{"compound": "orthorhombic Rb₃Au₄", "space_group": "Cmcm", "method": "a search for other structures (r2SCAN+rVV10, from learned potentials' guesses)", "relative energy of the lowest competing CSP structure (this crystal = 0) [meV per atom]": 9}